DFT results

At the PET-MAD-S 1.6 (machine-learned potential) level, TiNb2MoN4 [P3m1] shows a frequency of the lowest Γ-point optical mode (negative values denote imaginary frequencies) of 129.8 1/cm.

At the PET-MAD-S 1.6 (machine-learned potential) level, zinc(II) selenide [P6_422] shows a frequency of the lowest Γ-point optical mode (negative values denote imaginary frequencies) of 56.12 1/cm.